First-principles data

S5 Te1 Zn6 in C2, (100) surface plane, 5.8 Å film / HSE06 / E$_{surf}$ 0.48 J m-2
Ga5PAs2Sb2 in Cm, (010) surface, 4.1 Å film / MACE-MPA-0 (machine-learned potential) / E$_{surf}$ 0.44 J m-2
Co1 Cu4 Pt2 in Immm, (100) surface plane, 4.0 Å film / EAM (force field) / E$_{surf}$ 2.50 J m-2
CaYAuGe in F-43m, (110) surface, 7.5 Å film / r2SCAN / E$_{surf}$ 0.84 J m-2
Ba1 Sr1 Te2 in P4/mmm, (110) surface plane, 13.6 Å film / rev-vdW-DF2 (remark: doubtful: it includes the strain energy of another functional's geometry) / E$_{surf}$ 0.38 J m-2
Mg4 Zn5 Zr1 in P4/mmm, (110) surface plane, 4.5 Å film / HSE06 (remark: doubtful: it includes the strain energy of another functional's geometry) / E$_{surf}$ 0.90 J m-2
Cl2 Cs2 F4 Ti1 in C2/m, (010) surface plane, 10.3 Å film / LDA (remark: doubtful: it includes the strain energy of another functional's geometry) / E$_{surf}$ 0.19 J m-2
Au3 Ti1 Zn2 in P4/mmm, (110) surface plane, 10.8 Å film / LDA (remark: doubtful: it includes the strain energy of another functional's geometry) / E$_{surf}$ 1.43 J m-2
Fe3 Ir8 in C2/m, (100) surface plane, 4.1 Å film / HSE06 (remark: doubtful: it includes the strain energy of another functional's geometry) / E$_{surf}$ 3.07 J m-2
As2 In2 Mg1 in P6$_{3}$/mmc, (11$\bar{2}$0) surface plane, 8.1 Å film / HSE06 (remark: doubtful: it includes the strain energy of another functional's geometry) / E$_{surf}$ 0.56 J m-2
NaLi2AgI4 in I-42m, (100) surface, 16.5 Å film / PBEsol / E$_{surf}$ 0.30 J m-2
Cd2 P4 Si1 Sn1 in I$\bar{4}$, (100) surface plane, 8.6 Å film / HSE06 / E$_{surf}$ 0.87 J m-2
As2 Au1 Ti6 in P$\bar{6}$2m, (10$\bar{1}$0) surface plane, 6.1 Å film / PBEsol / E$_{surf}$ 2.09 J m-2
Au8 Ni1 in I4/mmm, (001) surface plane, 6.0 Å film / MACE-MPA-0 (machine-learned potential) / E$_{surf}$ 0.95 J m-2
Mn1 Pd4 in I4/m, (110) surface plane, 12.9 Å film / N12 (remark: not the ground state; doubtful: it includes the strain energy of another functional's geometry) / E$_{surf}$ 1.83 J m-2
Ba3 Cl2 Sn1 in Immm, (100) surface plane, 9.5 Å film / MS-B86bl (remark: doubtful: it includes the strain energy of another functional's geometry) / E$_{surf}$ 0.42 J m-2